Q: What does LDA give for a (110) thin film of PtFe (about 8 Å thick)?
A: The magnetic moment is 1.67 μB per atom.

Task: estimate the r²SCAN result for fcc nickel(111) surface (8.0 Å film).
Answer: magnetic moment 0.76 μB per atom